Calculated properties

a-HfO2 (6.7 OH/nm²), Hf atom (bonded to 4 O, and to 3 O of the surface) of intact adsorbed Hf(OMe)4, 0.84 nm⁻² coverage by HSE06 ΔSCF on r2SCAN+rVV10 geometries (remark: its lab check passed, but had no case like this; one small patch, and a learned potential made the glass; its calibration, in a metal, may not carry over; less sure for a transition metal in a compound) => Hf 4f7/2 BE (vs. E_vac of the adsorbate-free surface, one-point calibration to experiment) 21.32 eV